DD-PBE0 gives an O vacancy holding one H in amorphous InGaZnO4 of low density (5.53 g/cm³) (mean over sites) (remark: a learned potential made the glass; not checked against measurements; some of its traps are shallow in r2SCAN, and may ionise in a larger cell) a transition level below conduction band (+1/-1) of -0.04 eV and a transition level below conduction band (+1/-1, after any downhill hop at each charge) of -0.15 eV.